Calculated properties

At the HSE06+BSE level, AgBC4N4 [P-43m] (ε_[111] = +1.5%, uniaxial) shows a binding energy E_b of the lowest-energy direct exciton of 1.869 eV, an energy of the first bright exciton of 4.293 eV and a refractive index at 589 nm including excitonic effects of 1.678.
According to PBEsol, Rh4Cr [I4/m] (ε_[100] = -0.5%, uniaxial) has a min. optical phonon freq. at Γ (imag. as negative) of 165.4 cm-1.
According to r²SCAN, AuNb2C [R-3m] has a cell volume per atom of 15.0 Å³ per atom.
At the HSE06 level, ZnCoSr2O2Se2 [P3m1] (remark: not the ground state) shows a calculated band gap of 2.68 eV.